We ran HSE06 on Y on Zr's site next to a vacancy of O in monoclinic ZrO2 (P21/c) (charge 0, spin 1/2, on the O site with 3 Zr at a mean 2.09 Å, about C1 symmetry, nucleus: Zr with 6 O at 2.05 to 2.27 Å, 3.49 Å from the atom with the most spin) (remark: hardly checked against measurements for such a metal; much of the isotropic part may be the PAW potential's error; the isotropic part is numerically unsure by about 3 MHz; the orbital term is left out, and may be large; the isotropic part lacks core polarization) and found that its principal ⁹¹Zr hyperfine value (smallest in size) is -22.7 MHz, its principal ⁹¹Zr hyperfine value (middle in size) is -28.7 MHz and its principal ⁹¹Zr hyperfine value (largest in size) is -60.4 MHz.